Simulation summary

compound; system; method; remark; result
unsupported (-111) nanosheet comprising 5 cationic layers of m-Hf0.5Zr0.5O2 (P21/c); Hf and Zr on alternating planes, each surface covered with 4 H2O per 44 Å² cell; r²SCAN+rVV10; this method missed its lab check; "surface energy σ (mean of both faces, relative to the crystal and free H2O at 0 K) -0.40 J m-2; energy of adsorption on the initially bare film, per H2O (negative when energetically favoured) -1.253 eV"
unsupported (100) nanosheet comprising 4 cationic layers of orthorhombic Pca21-ZrO2; polar c direction, relaxed lateral lattice parameters, as-cut area basis, both faces bare; HSE06 on r²SCAN+rVV10 geometries; not checked against measurements; "surface energy σ (mean of both faces) 1.70 J m-2; energy with respect to the bulk monoclinic (P21/c) phase 746.1 meV per cation; parent-crystal ΔE vs. bulk monoclinic (P21/c) 62.7 meV per cation; vacuum-level difference ΔE_vac between the two sides (absolute value) 0.42 eV"
unsupported (-111) nanosheet comprising 8 cationic layers of m-HfO2 (P21/c); bare slab, in-plane cell relaxed, areas from the unrelaxed cell; r²SCAN+rVV10; not checked against measurements; "surface energy σ (mean of both faces) 1.48 J m-2; energy with respect to the bulk monoclinic (P21/c) phase 252.1 meV per cation; vacuum-level difference ΔE_vac between the two sides (absolute value) 0.00 eV"